Computed values

a-InGaZnO₄ (low density, 4.75 g/cc), O atom (neighbours Ga at 1.91 Å (which has 4 O), Zn at 2.07 Å (4 O), Zn at 2.09 Å (4 O), Zn at 2.12 Å (4 O)), quenched sample no. 1, free of defects, convolved with a 1 eV broadening function, energies calibrated on the observed peak of ZnO by r2SCAN with a full core hole (remark: not checked against measurements; a learned potential made the glass) → peak cross-section of the O K-edge absorption (1st of 3 peaks) 1.27 Mb, peak cross-section of the O K-edge absorption (2nd of 3 peaks) 0.80 Mb, peak cross-section of the O K-edge absorption (3rd of 3 peaks) 0.76 Mb
amorphous In-Ga-O with In:Ga = 3:1, mean spectrum of 8 random O atoms, quenched sample no. 1, free of defects, convolved with a 1 eV broadening function, energies calibrated on the observed peak of ZnO by r2SCAN with a full core hole (remark: not checked against measurements; a learned potential made the glass) → peak cross-section of the O K-edge absorption (1st of 2 peaks) 0.98 Mb, peak cross-section of the O K-edge absorption (2nd of 2 peaks) 0.76 Mb
amorphous InGaZnO_x (In/Ga/Zn molar ratio 5/1/3), O atom (neighbours Zn at 1.97 Å (which has 4 O), In at 2.13 Å (5 O), In at 2.22 Å (4 O), In at 2.35 Å (6 O); 2.66 Å from the defect) at an O vacancy (charge 0; the missing O was bonded to 3 In and 1 Ga; nearest metals In at 2.0 Å, In at 2.1 Å, In at 2.3 Å, Ga at 2.6 Å and In at 3.5 Å), broadening width 1 eV, energies corrected to reproduce the experimental peak in ZnO by LAK with a full core hole on r2SCAN geometries (remark: not checked against measurements; a learned potential made the glass; it may ionize in a larger cell) → peak cross-section of the O K-edge absorption (1st of 2 peaks) 0.90 Mb, peak cross-section of the O K-edge absorption (2nd of 2 peaks) 0.87 Mb
amorphous In-Zn-O with In:Zn = 1:1, O atom (neighbours Zn at 1.92 Å (which has 4 O), In at 2.15 Å (6 O), In at 2.18 Å (6 O), In at 2.26 Å (6 O)), quenched sample no. 4, free of defects, convolved with a 1 eV broadening function, energies calibrated on the observed peak of ZnO by r2SCAN with a full core hole (remark: not checked against measurements; a learned potential made the glass) → peak cross-section of the O K-edge absorption (1st of 3 peaks) 1.01 Mb, peak cross-section of the O K-edge absorption (2nd of 3 peaks) 0.66 Mb, peak cross-section of the O K-edge absorption (3rd of 3 peaks) 0.39 Mb
amorphous InGaZnO_x (In/Ga/Zn molar ratio 3/1/1), O atom (neighbours Ga at 1.87 Å (which has 5 O), In at 2.18 Å (5 O), In at 2.25 Å (6 O), In at 2.30 Å (5 O)), quenched sample no. 3, free of defects, convolved with a 1 eV broadening function, energies calibrated on the observed peak of ZnO by r2SCAN with half a core hole (remark: not checked against measurements; a learned potential made the glass) → peak cross-section of the O K-edge absorption (1st of 3 peaks) 1.10 Mb, peak cross-section of the O K-edge absorption (2nd of 3 peaks) 1.16 Mb, peak cross-section of the O K-edge absorption (3rd of 3 peaks) 0.40 Mb
amorphous InGaZnO_x (In/Ga/Zn molar ratio 10/1/1), O atom (neighbours Ga at 1.88 Å (which has 4 O), In at 2.06 Å (4 O), In at 2.07 Å (5 O)), quenched sample no. 4, free of defects, convolved with a 1 eV broadening function, energies calibrated on the observed peak of ZnO by r2SCAN with half a core hole (remark: not checked against measurements; a learned potential made the glass) → peak cross-section of the O K-edge absorption (1st of 3 peaks) 1.12 Mb, peak cross-section of the O K-edge absorption (2nd of 3 peaks) 0.69 Mb, peak cross-section of the O K-edge absorption (3rd of 3 peaks) 0.40 Mb
amorphous In-Ga-O with In:Ga = 1:1, O atom (neighbours Ga at 1.89 Å (which has 5 O), Ga at 1.92 Å (4 O), In at 2.26 Å (6 O), In at 2.26 Å (5 O)), quenched sample no. 4, free of defects, convolved with a 1 eV broadening function, energies calibrated on the observed peak of ZnO by r2SCAN with half a core hole (remark: not checked against measurements; a learned potential made the glass) → peak cross-section of the O K-edge absorption (1st of 4 peaks) 0.74 Mb, peak cross-section of the O K-edge absorption (2nd of 4 peaks) 0.96 Mb, peak cross-section of the O K-edge absorption (3rd of 4 peaks) 1.15 Mb, peak cross-section of the O K-edge absorption (4th of 4 peaks) 0.93 Mb
amorphous InGaZnO_x (In/Ga/Zn molar ratio 5/1/6), O atom (neighbours Ga at 1.83 Å (which has 4 O), Zn at 1.96 Å (4 O), In at 2.04 Å (5 O)), quenched sample no. 1, free of defects, convolved with a 1 eV broadening function, energies calibrated on the observed peak of ZnO by LAK with a full core hole on r2SCAN geometries (remark: not checked against measurements; a learned potential made the glass) → peak cross-section of the O K-edge absorption (1st of 2 peaks) 0.67 Mb, peak cross-section of the O K-edge absorption (2nd of 2 peaks) 1.28 Mb